Relaxed structures from a DFT study of these cases:
- Ir in place of one W atom 1.2 Å below the Si-terminated tetragonal WSi2(112) surface
- Ir in place of one W atom 3.1 Å below the Si-terminated tetragonal WSi2(112) surface
- Ir in place of one W atom 5.1 Å below the Si-terminated tetragonal WSi2(112) surface

They can include metastable forms, forms that only their symmetry keeps from distorting, and reference structures, such as a clean host or a free molecule. Many lattices were held, and may come from another functional. Learned potentials proposed many of the starting structures, and made any amorphous part.

A slab (1 Ir, 48 Si and 19 W atoms), relaxed in rev-vdW-DF2 with the first 20 atoms held:
68
Lattice="9.1245 0 0 -4.5622 9.0855 0 0 0 24" pbc="T T F"
Si 2.281 3.577 5.5
Si 6.843 3.577 5.5
Si -2.281 8.12 5.5
Si 2.281 8.12 5.5
Si 0 2.423 6.17
Si 4.562 2.423 6.17
Si 0 6.966 6.17
Si 4.562 6.966 6.17
W 2.281 1.302 6.821
W 6.843 1.302 6.821
W -2.281 5.844 6.821
W 2.281 5.844 6.821
Si 0 0.18 7.473
Si 4.562 0.18 7.473
Si 0 4.723 7.473
Si 4.562 4.723 7.473
Si 2.281 3.569 8.143
Si 6.843 3.569 8.143
Si -2.281 8.111 8.143
Si 2.281 8.111 8.143
W 0 2.438 8.817
W 4.563 2.438 8.817
W -0.002 6.983 8.818
W 4.564 6.983 8.818
Si 2.28 1.301 9.418
Si 6.842 1.305 9.419
Si -2.282 5.847 9.422
Si 2.28 5.845 9.401
Si 0 0.157 10.109
Si 4.563 0.157 10.109
Si -0.002 4.697 10.106
Si 4.566 4.697 10.107
W 2.281 3.573 10.765
W 6.844 3.576 10.767
W -2.281 8.115 10.776
W 2.282 8.108 10.778
Si 0 2.452 11.459
Si 4.561 2.451 11.459
Si -0.002 6.992 11.463
Si 4.563 6.992 11.462
Si 2.282 5.834 12.005
Si 2.28 1.294 12.099
Si 6.844 1.309 12.09
Si -2.28 5.838 12.115
W -0.005 0.161 12.733
W 4.567 0.16 12.733
W 0.008 4.706 12.752
W 4.555 4.704 12.753
Si 2.28 3.542 13.369
Si 6.844 3.563 13.359
Si -2.28 8.107 13.376
Si 2.28 8.148 13.392
Si 0.024 2.452 14.227
Si 4.54 2.451 14.224
Si -0.017 7.005 14.224
Si 4.581 7.005 14.221
Ir 2.282 5.866 14.465
W 6.844 1.297 14.647
W 2.281 1.26 14.662
W -2.281 5.794 14.695
Si -0.063 0.144 15.361
Si 4.617 0.145 15.36
Si 0.087 4.727 15.377
Si 4.475 4.73 15.38
Si 6.841 3.478 15.875
Si -2.312 8.057 15.913
Si 2.289 3.493 16.039
Si 2.258 7.971 16.104

A slab (1 Ir, 48 Si and 19 W atoms), relaxed in rev-vdW-DF2 with the first 20 atoms held:
68
Lattice="9.1245 0 0 -4.5622 9.0855 0 0 0 24" pbc="T T F"
Si 2.281 3.577 5.5
Si 6.843 3.577 5.5
Si -2.281 8.12 5.5
Si 2.281 8.12 5.5
Si 0 2.423 6.17
Si 4.562 2.423 6.17
Si 0 6.966 6.17
Si 4.562 6.966 6.17
W 2.281 1.302 6.821
W 6.843 1.302 6.821
W -2.281 5.844 6.821
W 2.281 5.844 6.821
Si 0 0.18 7.473
Si 4.562 0.18 7.473
Si 0 4.723 7.473
Si 4.562 4.723 7.473
Si 2.281 3.569 8.143
Si 6.843 3.569 8.143
Si -2.281 8.111 8.143
Si 2.281 8.111 8.143
W 0 2.44 8.829
W 4.563 2.441 8.831
W -0.001 6.981 8.83
W 4.562 6.984 8.823
Si 2.282 1.304 9.421
Si 6.842 1.304 9.421
Si -2.282 5.846 9.419
Si 2.281 5.846 9.419
Si 0 0.152 10.113
Si 4.563 0.161 10.111
Si 0 4.7 10.06
Si 4.563 4.696 10.109
W 2.26 3.58 10.785
W 6.864 3.581 10.785
W -2.278 8.108 10.777
W 2.278 8.108 10.777
Si 0 2.422 11.453
Si 4.561 2.439 11.46
Si 0 7.009 11.454
Si 4.562 6.999 11.461
Si 2.275 1.293 12.11
Si 6.851 1.292 12.11
Si -2.307 5.852 12.083
Si 2.309 5.852 12.08
Ir 0.002 4.689 12.649
W 4.562 0.146 12.735
W 0 0.173 12.741
W 4.564 4.696 12.724
Si 2.316 3.527 13.375
Si 6.806 3.527 13.374
Si -2.262 8.098 13.377
Si 2.262 8.098 13.376
Si 4.562 6.994 14.218
Si 4.564 2.47 14.264
Si 0.003 2.397 14.403
Si 0.001 7.115 14.402
W -2.251 5.803 14.618
W 2.251 5.804 14.615
W 2.281 1.267 14.663
W 6.843 1.266 14.664
Si 0.005 4.702 15.229
Si 0 0.126 15.369
Si 4.562 0.216 15.395
Si 4.568 4.737 15.351
Si 2.312 3.51 15.929
Si 6.878 3.507 15.926
Si -2.325 8.017 15.938
Si 2.303 8.015 15.94

A slab (1 Ir, 48 Si and 19 W atoms), relaxed in rev-vdW-DF2 with the first 20 atoms held:
68
Lattice="9.1245 0 0 -4.5622 9.0855 0 0 0 24" pbc="T T F"
Si 2.281 3.577 5.5
Si 6.843 3.577 5.5
Si -2.281 8.12 5.5
Si 2.281 8.12 5.5
Si 0 2.423 6.17
Si 4.562 2.423 6.17
Si 0 6.966 6.17
Si 4.562 6.966 6.17
W 2.281 1.302 6.821
W 6.843 1.302 6.821
W -2.281 5.844 6.821
W 2.281 5.844 6.821
Si 0 0.18 7.473
Si 4.562 0.18 7.473
Si 0 4.723 7.473
Si 4.562 4.723 7.473
Si 2.281 3.569 8.143
Si 6.843 3.569 8.143
Si -2.281 8.111 8.143
Si 2.281 8.111 8.143
W -0.005 2.431 8.835
W 4.566 2.432 8.835
W 0.029 6.995 8.852
W 4.534 6.995 8.851
Si 2.28 1.31 9.414
Si 6.843 1.333 9.406
Si -2.282 5.845 9.423
Si 2.281 5.805 9.399
Si 0.041 0.168 10.102
Si 4.52 0.169 10.102
Si 0.002 4.699 10.119
Si 4.56 4.699 10.118
W 2.282 3.579 10.771
W 6.843 3.559 10.771
W -2.281 8.109 10.766
Ir 2.28 8.122 10.771
Si -0.002 2.44 11.475
Si 4.566 2.44 11.476
Si -0.038 6.971 11.496
Si 4.603 6.97 11.496
Si 2.282 1.285 12.105
Si 6.845 1.325 12.132
Si -2.28 5.822 12.121
Si 2.282 5.81 12.128
W -0.028 0.127 12.702
W 4.593 0.127 12.702
W 0.009 4.697 12.727
W 4.557 4.696 12.727
Si 2.282 3.541 13.38
Si 6.844 3.557 13.379
Si -2.279 8.087 13.372
Si 2.28 8.087 13.448
Si 0.001 2.473 14.291
Si 4.559 2.473 14.291
Si 0 7.004 14.296
Si 4.559 7.003 14.297
W 2.283 1.254 14.65
W 6.845 1.264 14.661
W -2.279 5.801 14.675
W 2.283 5.809 14.662
Si -0.018 0.166 15.336
Si 4.554 0.165 15.335
Si -0.007 4.71 15.362
Si 4.546 4.708 15.362
Si 2.196 3.478 15.924
Si 6.757 3.478 15.918
Si -2.38 8.033 15.921
Si 2.181 8.029 15.987
